Simulation summary

formula; system; method; Si-C Wiberg bond order (bond to the leaving group); intrinsic atomic orbital charge on the central Si [e]; intrinsic atomic orbital charge on the leaving C [e]
intermediate in the aqueous cleavage of the Si-C bond of Si(OH)3-CH2Si(OH)3 (a cluster model of SiC or SiCO) by water; "3 further explicit waters, in pure water, associative path; at this point: adduct"; ωB97M-V/SMD//B3LYP-D4; 0.71; 1.78; -1.18
the second transition state in the aqueous cleavage of the Si-C bond of SiF3-CH2Si(OH)3 (a cluster model of SiC or SiCO) by water; "3 further explicit waters, in pure water, associative path; at this point: Si-C breaks and 2 H transfers"; ωB97M-V/SMD//B3LYP-D4; 0.56; 1.94; -1.15